DFT results

Ti substituting for V in β-Mn2V2O7 (space group C2/m) (16.7% Ti) was studied in GGA-PBE, where its calculated gap between filled and empty levels equals 0.000 eV.